With rVV10, we obtain for C2BiO3 (space group C2/m) a volume of 14.1 Å³/atom.